Computed values

When the reaction [C4H6O2]H* + RuO4 → [C4H6O2]ORuO2(OH)* at a full inhibitor layer of butanoic acid (bound by nPrCOOH → C4H7O2* + ½ H2; 6.1 per nm²) on clean Cu(111) surface (1.48 nm² supercell, gas pressure 10 Pa) is calculated with transition-state theory on rev-vdW-DF2//r2SCAN+rVV10 (remark: not checked against measurements; an unconfirmed saddle; the adsorbed precursor is ionized, so this holds only at about one per cell; with estimated vibrations), the Ea(from adsorbed state, 250 °C) in the Arrhenius rate law is 1.14 eV and the common logarithm of the forward reaction rate coefficient (per second, from the adsorbed state) at 250 °C is 0.6. We ran B3LYP-D4/C-PCM with 12 explicit outer waters on [TaF5(H2O)2] dissolved in water (capped octahedral, singlet) and found that its ⟨d(Ta–F)⟩ is 1.949 Å, its Ta–water bond distance (avg.) is 2.168 Å, its no. of H-bonds donated to outer H₂O is 4 and its number of hydrogen bonds accepted from outer-sphere water molecules is 2. When the Σ5 (210)[001] symmetric tilt grain boundary in rutile SnO2 is calculated with r²SCAN (remark: not checked against measurements; may depend on the cell's size), the work of separation from the relaxed surface energies of the pristine crystal is 1.73 J m⁻². When an In2S3 monolayer in the α-In2Se3 structural family (at +2% biaxial strain, in a form that is polar, but stacked as AbBaC, on the polar form's lattice) is calculated with r²SCAN (remark: not checked against measurements), the relative energy (polar phase set to zero) is 3.30 meV per 5-atom cell.